SrHOCl (space group P6₃mc) by HSE06 -> formation energy -2.24 eV per atom
CdGaSbSe (space group R3m) by r²SCAN -> formation energy -0.48 eV per atom
Ba₄MgO₅ (space group I4/m) by SCAN+rVV10 -> formation energy -2.73 eV per atom
Mo₂Ru₇Co (space group P3m1) by PBEsol -> formation energy 0.06 eV per atom
In₂B₂NAs₃ (space group Amm2) by optB88-vdW -> formation energy 0.21 eV per atom
WMoO6 (space group P4/mmm) by revTPSS (remark: doubtful: it includes the strain energy of another functional's geometry) -> formation energy -1.82 eV per atom
C₈H₇PO₂ (space group P2₁) by rVV10 -> formation energy -0.21 eV per atom
SmHfSi (space group I4/mmm) by PBEsol -> formation energy -0.53 eV per atom
Ca2PtO4 (space group Cmmm) by PBEsol -> formation energy -2.11 eV per atom
La5Se4S (space group I4/mmm) by PET-OMAD-S (machine-learned potential) -> formation energy -1.91 eV per atom
Sr₄TiCoO₈ (space group Cmmm) by PBEsol -> formation energy -2.68 eV per atom
ScAuGa (space group P6̄2m) by LDA (remark: doubtful: it includes the strain energy of another functional's geometry) -> formation energy -0.80 eV per atom
Pt₄TiSSe₉ (space group P3m1) by SG4 (remark: doubtful: it includes the strain energy of another functional's geometry) -> formation energy -0.50 eV per atom
Ti2CN (space group C2/m) by r²SCAN -> formation energy -1.55 eV per atom
Li₄MnPd₅ (space group P4/mmm) by SevenNet-l3i5 (machine-learned potential) (remark: not the ground state) -> formation energy -0.44 eV per atom
CeZnPb (space group P63/mmc) by r²SCAN (remark: doubtful: it includes the strain energy of another functional's geometry) -> formation energy -0.39 eV per atom
FeCoSe₃ (space group Cmc2₁) by LDA (remark: doubtful: it includes the strain energy of another functional's geometry) -> formation energy -0.29 eV per atom
Zr5Tl (space group P-62m) by PET-OMat-S (machine-learned potential) -> formation energy -0.01 eV per atom
ScPd₆Sb (space group P4/mmm) by r²SCAN -> formation energy -0.63 eV per atom
PtAuIn₃ (space group P2/m) by PET-OMat-S (machine-learned potential) -> formation energy -0.30 eV per atom
WTiS2Se2 (space group P3m1) by r2SCAN+rVV10 -> formation energy -0.96 eV per atom
Mn₃Al₃SiGe₂ (space group Amm2) by MS2 (remark: doubtful: it includes the strain energy of another functional's geometry) -> formation energy -0.27 eV per atom
Sr₂Ru₂CP₂ (space group C2/m) by PET-OMat-S (machine-learned potential) -> formation energy -0.69 eV per atom
NbW₂S₆ (space group Cm) by r2SCAN+rVV10 -> formation energy -1.09 eV per atom
MgAgCl₃ (space group R3̄) by r²SCAN -> formation energy -1.52 eV per atom
Sc2PdAg (space group Fm-3m) by WC -> formation energy -0.62 eV per atom
CoPS (space group Pmn21) by mBEEF (remark: doubtful: it includes the strain energy of another functional's geometry) -> formation energy -0.60 eV per atom
Mn2Cu3Ge (space group P63/mmc) by WC (remark: not the ground state) -> formation energy 0.14 eV per atom
ordered Ge₀.₅Sn₀.₅STe (space group P3̄m1) by r2SCAN+rVV10 -> formation energy -0.08 eV per atom
HfNi2As2 (space group I4/mmm) by PBEsol -> formation energy -0.47 eV per atom
CoAgSn₆ (space group R3̄) by BEEF-vdW -> formation energy 0.10 eV per atom
Co₃GaC (space group Pm3̄m) by AM05 -> formation energy -0.19 eV per atom